Relaxed structures from a DFT study of interstitial C at the C core of the Lomer edge dislocation in SiC (F-43m)

They can include metastable forms and reference structures, such as a clean host or a free molecule. Learned potentials proposed many of the starting structures, and made any amorphous part.

The defect in the dipole's cell (C281Si280, net moment 2 μB), relaxed in r2SCAN:
561
Lattice="15.3561 -15.482 -1.5404 15.3562 15.482 1.5401 0 0 12.3218" pbc="T T T"
Si 15.32 -13.82 0.001
C 13.919 -12.655 0.001
C 16.973 -12.724 0.001
Si 15.749 -9.398 0.001
Si 18.831 -9.439 0
Si 12.737 -9.326 0
Si 9.73 -9.213 0
C 14.275 -8.268 0
C 17.315 -8.303 0
C 20.436 -8.348 0
C 8.19 -8.199 0.001
C 11.271 -8.212 0
Si 6.653 -5.165 0.001
Si 9.726 -5.165 0.001
Si 12.731 -5.075 0.001
Si 15.725 -4.99 0.001
Si 18.819 -4.945 0
Si 21.995 -4.872 -0.015
Si 25.18 -4.933 0.023
C 8.189 -4.179 0.001
C 5.184 -4.061 0.001
C 11.194 -4.06 0
C 14.157 -3.906 0
C 17.203 -3.856 -0.001
C 20.337 -3.773 -0.011
C 23.645 -3.764 0.022
C 26.796 -3.812 0.004
Si 7.038 -1.041 0.001
Si 9.333 -1.04 0.001
Si 4.184 -0.677 0.001
Si 12.184 -0.675 0.001
Si 1.139 -0.582 0.001
Si 15.221 -0.574 0.002
Si 18.296 -0.49 0.009
Si 28.755 -0.517 0.001
Si 25.565 -0.383 -0.005
Si 21.392 -0.249 0.061
C 15.072 -14.907 1.541
Si 14.076 -11.567 1.541
Si 17.126 -11.631 1.541
C 18.763 -10.557 1.541
C 15.666 -10.49 1.541
C 12.676 -10.381 1.54
Si 8.19 -7.187 1.541
Si 11.273 -7.191 1.541
Si 14.286 -7.199 1.541
Si 17.325 -7.191 1.54
Si 20.44 -7.195 1.539
Si 23.552 -7.208 1.542
C 6.644 -6.179 1.541
C 9.736 -6.179 1.541
C 12.776 -6.121 1.541
C 15.785 -6.083 1.541
C 18.867 -6.07 1.54
C 21.996 -6.025 1.535
Si 8.188 -3.176 1.541
Si 5.254 -3.018 1.541
Si 11.122 -3.018 1.541
Si 14.033 -2.821 1.541
Si 17.085 -2.754 1.54
Si 20.243 -2.654 1.534
Si 26.852 -2.677 1.538
Si 23.57 -2.535 1.514
C 6.773 -2.049 1.541
C 9.602 -2.049 1.541
C 3.935 -1.759 1.541
C 12.439 -1.757 1.54
C 15.453 -1.665 1.54
C 18.541 -1.6 1.537
C 28.542 -1.615 1.54
C 21.741 -1.461 1.518
C 25.334 -1.489 1.536
Si 6.237 1.437 1.541
Si 10.133 1.437 1.542
Si 3.053 1.599 1.541
Si 13.315 1.602 1.542
Si 16.396 1.675 1.545
Si 27.653 1.753 1.54
Si 22.244 2.096 1.546
Si 24.826 2.068 1.534
C 8.187 2.411 1.541
C 4.783 2.657 1.541
C 11.588 2.657 1.542
C 14.749 2.763 1.543
C 26.382 3.035 1.538
C 20.689 3.057 1.547
C 23.545 3.317 1.539
Si 6.625 5.948 1.541
Si 9.757 5.944 1.542
Si 12.907 6.035 1.543
Si 15.983 6.087 1.543
Si 18.994 6.163 1.543
Si 22.004 6.271 1.541
C 8.193 7.111 1.542
C 11.309 7.12 1.544
C 14.422 7.175 1.543
C 17.457 7.217 1.542
C 20.464 7.272 1.541
Si 19.005 10.406 1.541
Si 12.943 10.518 1.545
Si 16.016 10.488 1.542
C 14.541 11.617 1.541
C 17.58 11.574 1.541
Si 19.396 1.796 1.562
C 17.788 2.852 1.551
Si 15.318 -13.821 3.081
C 13.918 -12.656 3.081
C 16.972 -12.724 3.081
Si 15.749 -9.397 3.081
Si 18.83 -9.438 3.08
Si 12.737 -9.326 3.081
Si 9.731 -9.213 3.081
C 14.275 -8.268 3.081
C 17.315 -8.302 3.081
C 20.435 -8.346 3.08
C 8.191 -8.198 3.081
C 11.271 -8.212 3.081
Si 6.652 -5.164 3.081
Si 9.726 -5.164 3.081
Si 12.733 -5.074 3.081
Si 15.729 -4.988 3.081
Si 18.819 -4.942 3.08
Si 21.968 -4.87 3.076
Si 25.129 -4.882 3.08
C 8.189 -4.178 3.081
C 5.181 -4.061 3.081
C 11.196 -4.06 3.081
C 14.161 -3.906 3.081
C 17.21 -3.857 3.08
C 20.336 -3.783 3.076
C 26.757 -3.796 3.081
C 23.546 -3.685 3.073
Si 7.038 -1.04 3.081
Si 9.336 -1.04 3.081
Si 4.181 -0.677 3.081
Si 12.193 -0.676 3.081
Si 1.131 -0.584 3.081
Si 15.242 -0.579 3.081
Si 18.344 -0.508 3.081
Si 28.739 -0.519 3.081
Si 21.541 -0.362 3.079
Si 25.541 -0.371 3.079
C 5.9 0.378 3.081
C 10.473 0.378 3.081
C 2.803 0.515 3.081
C 13.569 0.518 3.081
C 16.653 0.583 3.081
C 19.745 0.685 3.082
C 27.331 0.667 3.08
C 22.719 1.067 3.08
C 24.359 1.059 3.08
Si 8.187 3.579 3.082
Si 4.91 3.764 3.081
Si 11.465 3.762 3.082
Si 14.602 3.854 3.083
Si 17.645 3.931 3.088
Si 20.606 4.106 3.085
Si 26.477 4.09 3.079
Si 23.545 4.282 3.081
C 6.598 4.786 3.081
C 9.778 4.784 3.082
C 12.97 4.92 3.083
C 16.059 4.999 3.085
C 19.05 5.112 3.084
C 22.016 5.267 3.082
C 25.076 5.263 3.081
Si 11.314 8.262 3.09
Si 14.415 8.284 3.084
Si 17.45 8.284 3.082
Si 20.463 8.293 3.081
C 9.772 9.418 3.097
C 12.879 9.397 3.085
C 15.952 9.396 3.082
C 18.959 9.361 3.081
Si 14.649 12.72 3.081
Si 17.698 12.659 3.081
C 16.276 13.811 3.081
C 15.072 -14.907 4.621
Si 14.076 -11.567 4.621
Si 17.126 -11.63 4.621
C 18.763 -10.557 4.621
C 15.666 -10.49 4.621
C 12.676 -10.381 4.622
Si 8.19 -7.187 4.622
Si 11.273 -7.191 4.621
Si 14.286 -7.198 4.621
Si 17.325 -7.19 4.621
Si 20.437 -7.196 4.621
Si 23.544 -7.203 4.621
C 6.643 -6.179 4.621
C 9.735 -6.179 4.621
C 12.777 -6.12 4.621
C 15.786 -6.082 4.621
C 18.866 -6.069 4.621
C 21.99 -6.026 4.621
Si 8.188 -3.176 4.621
Si 5.253 -3.018 4.621
Si 11.123 -3.017 4.621
Si 14.037 -2.821 4.621
Si 17.091 -2.755 4.621
Si 20.252 -2.662 4.621
Si 26.838 -2.671 4.621
Si 23.546 -2.537 4.621
C 6.772 -2.05 4.621
C 9.603 -2.049 4.621
C 3.933 -1.759 4.621
C 12.442 -1.758 4.621
C 15.459 -1.667 4.621
C 18.552 -1.606 4.621
C 28.534 -1.615 4.621
C 21.766 -1.477 4.621
C 25.322 -1.485 4.621
Si 6.236 1.436 4.621
Si 10.136 1.436 4.621
Si 3.051 1.599 4.621
Si 13.322 1.6 4.621
Si 16.41 1.668 4.621
Si 19.43 1.766 4.621
Si 27.651 1.752 4.621
Si 22.251 2.084 4.621
Si 24.831 2.076 4.621
C 8.186 2.41 4.621
C 4.782 2.657 4.621
C 11.591 2.656 4.621
C 14.757 2.759 4.621
C 17.807 2.837 4.621
C 26.386 3.039 4.621
C 20.698 3.05 4.621
C 23.544 3.316 4.621
Si 6.623 5.949 4.622
Si 9.754 5.945 4.623
Si 12.906 6.036 4.624
Si 15.981 6.09 4.622
Si 18.994 6.166 4.622
Si 22.006 6.273 4.621
C 8.189 7.113 4.622
C 11.306 7.12 4.627
C 14.419 7.177 4.623
C 17.455 7.218 4.622
C 20.464 7.273 4.622
Si 19.001 10.408 4.621
Si 12.919 10.529 4.622
Si 16.006 10.491 4.621
C 14.523 11.619 4.621
C 17.572 11.574 4.621
Si 15.32 -13.82 6.161
C 13.919 -12.655 6.161
C 16.973 -12.724 6.161
Si 15.748 -9.398 6.161
Si 18.83 -9.438 6.162
Si 12.736 -9.326 6.162
Si 9.73 -9.213 6.162
C 14.275 -8.268 6.161
C 17.314 -8.302 6.161
C 20.434 -8.346 6.162
C 8.19 -8.199 6.161
C 11.27 -8.212 6.161
Si 6.652 -5.164 6.162
Si 9.726 -5.164 6.162
Si 12.733 -5.074 6.161
Si 15.729 -4.988 6.161
Si 18.819 -4.942 6.162
Si 21.968 -4.87 6.166
Si 25.129 -4.882 6.162
C 8.189 -4.178 6.162
C 5.181 -4.061 6.161
C 11.196 -4.06 6.161
C 14.161 -3.906 6.162
C 17.21 -3.857 6.162
C 20.336 -3.783 6.166
C 26.757 -3.796 6.161
C 23.546 -3.685 6.169
Si 7.038 -1.04 6.161
Si 9.336 -1.04 6.161
Si 4.181 -0.677 6.161
Si 12.193 -0.676 6.161
Si 1.131 -0.584 6.161
Si 15.242 -0.579 6.161
Si 18.344 -0.508 6.161
Si 28.739 -0.519 6.162
Si 21.542 -0.363 6.163
Si 25.541 -0.371 6.163
C 5.9 0.378 6.161
C 10.473 0.378 6.162
C 2.803 0.515 6.162
C 13.569 0.518 6.162
C 16.654 0.582 6.162
C 19.745 0.685 6.16
C 27.331 0.667 6.162
C 22.72 1.067 6.163
C 24.359 1.059 6.162
Si 8.186 3.579 6.161
Si 4.909 3.764 6.161
Si 11.464 3.761 6.161
Si 14.603 3.853 6.16
Si 17.645 3.93 6.155
Si 20.606 4.105 6.158
Si 26.477 4.09 6.163
Si 23.545 4.282 6.161
C 6.596 4.786 6.161
C 9.777 4.783 6.161
C 12.971 4.917 6.161
C 16.06 4.998 6.158
C 19.051 5.111 6.159
C 22.016 5.267 6.161
C 25.076 5.263 6.162
Si 11.3 8.275 6.161
Si 14.409 8.288 6.161
Si 17.446 8.286 6.161
Si 20.462 8.293 6.162
C 9.746 9.447 6.161
C 12.868 9.404 6.162
C 15.947 9.398 6.162
C 18.957 9.362 6.162
Si 14.641 12.721 6.162
Si 17.695 12.659 6.162
C 16.272 13.81 6.162
C 15.08 -14.906 7.701
Si 14.075 -11.568 7.702
Si 17.126 -11.63 7.701
C 18.763 -10.558 7.701
C 15.666 -10.49 7.701
C 12.675 -10.382 7.702
Si 8.19 -7.187 7.702
Si 11.272 -7.191 7.701
Si 14.285 -7.199 7.701
Si 17.325 -7.191 7.702
Si 20.44 -7.196 7.703
Si 23.552 -7.208 7.7
C 6.644 -6.18 7.701
C 9.735 -6.179 7.701
C 12.776 -6.121 7.701
C 15.785 -6.083 7.701
C 18.867 -6.07 7.702
C 21.996 -6.025 7.707
Si 8.188 -3.176 7.702
Si 5.254 -3.018 7.702
Si 11.122 -3.018 7.702
Si 14.033 -2.821 7.702
Si 17.085 -2.754 7.703
Si 20.243 -2.654 7.708
Si 26.852 -2.677 7.704
Si 23.57 -2.536 7.728
C 6.772 -2.05 7.701
C 9.602 -2.049 7.702
C 3.935 -1.759 7.702
C 12.439 -1.757 7.702
C 15.453 -1.665 7.703
C 18.541 -1.6 7.705
C 28.542 -1.615 7.703
C 21.741 -1.461 7.724
C 25.334 -1.489 7.706
Si 6.237 1.437 7.701
Si 10.133 1.437 7.701
Si 3.053 1.599 7.701
Si 13.315 1.602 7.7
Si 16.397 1.674 7.697
Si 19.396 1.796 7.68
Si 27.653 1.753 7.702
Si 22.244 2.095 7.697
Si 24.826 2.067 7.708
C 8.186 2.41 7.701
C 4.783 2.657 7.701
C 11.588 2.656 7.701
C 14.75 2.762 7.7
C 17.788 2.852 7.691
C 26.382 3.035 7.704
C 20.689 3.056 7.696
C 23.545 3.317 7.703
Si 6.623 5.949 7.701
Si 9.754 5.945 7.7
Si 12.906 6.035 7.698
Si 15.982 6.087 7.699
Si 18.993 6.164 7.7
Si 22.004 6.271 7.701
C 8.189 7.113 7.7
C 11.306 7.12 7.696
C 14.419 7.175 7.699
C 17.455 7.217 7.7
C 20.463 7.272 7.701
Si 19 10.408 7.702
Si 12.919 10.528 7.701
Si 16.006 10.491 7.702
C 14.523 11.619 7.702
C 17.572 11.574 7.702
Si 15.321 -13.82 9.242
C 13.918 -12.656 9.242
C 16.974 -12.724 9.242
Si 15.748 -9.398 9.242
Si 18.831 -9.439 9.242
Si 12.736 -9.325 9.242
Si 9.73 -9.213 9.242
C 14.275 -8.268 9.242
C 17.315 -8.303 9.242
C 20.436 -8.348 9.242
C 8.189 -8.2 9.242
C 11.27 -8.212 9.242
Si 6.653 -5.165 9.242
Si 9.726 -5.165 9.242
Si 12.731 -5.075 9.241
Si 15.725 -4.99 9.241
Si 18.819 -4.945 9.242
Si 25.18 -4.933 9.219
C 8.189 -4.179 9.242
C 5.184 -4.061 9.242
C 11.194 -4.06 9.242
C 14.157 -3.906 9.242
C 17.203 -3.856 9.244
C 23.645 -3.763 9.22
C 26.796 -3.812 9.239
Si 7.038 -1.041 9.242
Si 9.333 -1.04 9.242
Si 4.184 -0.677 9.242
Si 12.184 -0.675 9.242
Si 1.139 -0.582 9.241
Si 15.221 -0.575 9.241
Si 18.296 -0.49 9.234
Si 28.755 -0.517 9.241
Si 25.564 -0.383 9.247
Si 21.393 -0.248 9.181
C 5.901 0.378 9.242
C 10.468 0.379 9.242
C 2.807 0.516 9.242
C 13.557 0.521 9.241
C 16.628 0.592 9.24
C 19.67 0.738 9.212
C 27.34 0.667 9.242
C 24.343 1.036 9.247
C 22.688 1.076 9.243
Si 8.186 3.579 9.241
Si 4.91 3.764 9.242
Si 11.463 3.762 9.241
Si 14.599 3.854 9.24
Si 17.642 3.931 9.238
Si 20.602 4.104 9.239
Si 26.475 4.089 9.243
Si 23.543 4.282 9.243
C 6.597 4.786 9.242
C 9.777 4.784 9.241
C 12.968 4.92 9.24
C 16.057 4.998 9.24
C 19.048 5.11 9.241
C 22.013 5.266 9.241
C 25.074 5.263 9.242
Si 11.313 8.262 9.233
Si 14.416 8.283 9.239
Si 17.449 8.283 9.241
Si 20.462 8.292 9.241
C 9.771 9.418 9.226
C 12.879 9.396 9.237
C 15.952 9.396 9.241
C 18.959 9.361 9.241
Si 14.648 12.72 9.242
Si 17.698 12.659 9.242
C 16.276 13.811 9.242
Si 21.995 -4.872 9.257
C 20.337 -3.773 9.253
C 15.08 -14.906 10.783
Si 14.075 -11.568 10.782
Si 17.127 -11.631 10.782
C 18.763 -10.558 10.782
C 15.666 -10.49 10.782
C 12.675 -10.382 10.781
Si 8.19 -7.188 10.782
Si 11.272 -7.191 10.782
Si 14.285 -7.199 10.782
Si 17.325 -7.191 10.782
Si 20.441 -7.199 10.782
C 6.644 -6.18 10.782
C 9.735 -6.18 10.782
C 12.776 -6.121 10.782
C 15.785 -6.083 10.782
C 18.868 -6.072 10.782
C 22.002 -6.036 10.782
Si 8.187 -3.177 10.782
Si 5.257 -3.019 10.782
Si 11.116 -3.018 10.782
Si 14.015 -2.821 10.782
Si 17.033 -2.75 10.782
Si 23.953 -2.702 10.782
Si 26.965 -2.688 10.782
Si 20.084 -2.649 10.782
C 6.774 -2.049 10.782
C 9.598 -2.049 10.782
C 3.942 -1.758 10.782
C 12.428 -1.756 10.782
C 15.422 -1.661 10.782
C 18.453 -1.584 10.782
C 28.6 -1.615 10.782
C 22.655 -1.536 10.783
C 25.511 -1.523 10.782
C 21.307 -1.239 10.782
Si 6.238 1.437 10.782
Si 10.131 1.438 10.782
Si 3.054 1.599 10.782
Si 13.311 1.603 10.782
Si 16.389 1.676 10.782
Si 19.392 1.796 10.782
Si 27.652 1.753 10.782
Si 22.238 2.093 10.782
Si 24.817 2.065 10.782
C 8.186 2.411 10.782
C 4.783 2.658 10.782
C 11.586 2.658 10.782
C 14.745 2.764 10.782
C 17.784 2.85 10.782
C 26.377 3.032 10.782
C 20.685 3.055 10.782
C 23.539 3.317 10.782
Si 6.625 5.948 10.782
Si 9.757 5.944 10.781
Si 12.907 6.035 10.781
Si 15.982 6.087 10.782
Si 18.993 6.163 10.782
Si 22.003 6.271 10.782
C 8.193 7.11 10.781
C 11.309 7.12 10.779
C 14.421 7.175 10.781
C 17.456 7.216 10.782
C 20.463 7.271 10.782
Si 19.005 10.406 10.782
Si 12.943 10.517 10.778
Si 16.016 10.487 10.781
C 14.541 11.616 10.782
C 17.58 11.573 10.782
C 5.901 0.378 12.323
C 10.468 0.38 12.323
C 2.807 0.516 12.323
C 13.557 0.521 12.323
C 16.627 0.593 12.324
C 27.34 0.667 12.322
C 24.344 1.036 12.317
C 22.687 1.076 12.321
Si 8.187 3.579 12.323
Si 4.91 3.764 12.323
Si 11.463 3.763 12.323
Si 14.599 3.855 12.324
Si 17.642 3.931 12.326
Si 20.602 4.104 12.325
Si 26.475 4.089 12.321
Si 23.543 4.283 12.321
C 6.598 4.786 12.322
C 9.778 4.784 12.323
C 12.968 4.921 12.323
C 16.058 4.998 12.324
C 19.048 5.111 12.323
C 22.013 5.266 12.323
C 25.074 5.263 12.322
Si 8.203 8.27 12.322
Si 11.317 8.262 12.322
Si 14.419 8.283 12.323
Si 17.451 8.283 12.323
Si 20.463 8.291 12.322
C 9.776 9.422 12.323
C 12.884 9.396 12.323
C 15.955 9.396 12.322
C 18.96 9.36 12.322
Si 14.685 12.718 12.322
Si 17.711 12.658 12.322
C 16.296 13.813 12.322
C 19.67 0.739 12.353
